crystal  space group  method  formation energy [eV atom⁻¹]
monoclinic Nb2Cr3C2  C2/m  DFT (r2SCAN)  -0.14
tetragonal TaV2W2Si10  I4/mmm  r²SCAN+SOC  -0.35
trigonal CoPdSb2  P-3m1  PET-OMat-S (machine-learned potential)  -0.28
Ta4HfV3C6  P1  DFT (r2SCAN)  -0.73